Simulation summary

At the DFT-r2SCAN level, vacancy-assisted diffusion of substitutional silicon on titanium sites in TiO2 (titanium oxide) (space group P42/mnm) (rutile, q=-4) shows a migration barrier (in all three dimensions) of 1.61 eV and a top of the highest hop in which the guest moves of 1.57 eV.